Computed values

| Formula | Symmetry | Method | First-shell ⟨d⟩ at the V site [angstrom] |
|---|---|---|---|
| C5H8Cl8V2O5 | P2_1/c | r2SCAN+D3(BJ) | 2.112 |